| Crystal | Space group | Case | Functional | Theoretical E_gap [eV] |
|---|---|---|---|---|
| ordered Ta₀.₇₅Nb₀.₂₅NO | Cm | ε_biax = +3% in the (001) plane, all other strains zero | HSE06@PBE | 3.17 |
| Ga₄NPAs₂ | I4̄ | +2% (001) biaxial strain | HSE06@PBE | 0.95 |
| ordered Ga₀.₅Al₀.₅N | F4̄3m | - | r2SCAN | 3.39 |
| ordered Sn₀.₅Si₀.₅O₂ | P2₁/c | ε_biax = +2.4% in the (001) plane, all other strains zero | revPBE+D3 | 1.57 |
| Ca₃ZnO₄ | Pm3̄m | - | PBEsol | 1.12 |
| HfTi₂VO₈ | Pmmm | [001] axis strained uniaxially by +1% | PBE | 0.00 |
| Sr₂TiSnO₆ | Fm3̄m | -1% (001) biaxial strain | PBE | 3.19 |
| VSn₃O₈ | P2 | - | PBEsol | 0.00 |
| CoZn | P6̄m2 | +1.5% (0001) biaxial strain | r2SCAN | 0.00 |
| tetragonal magnesium orthotitanate | - | -4.5% (001) biaxial strain | PBE0 | 5.87 |
| AuN₂ | Fmmm | - | r2SCAN+rVV10 | 0.00 |
| W2Mo2S3Se5 | P3m1 | at 6 GPa | HSE06@PBE | 0.76 |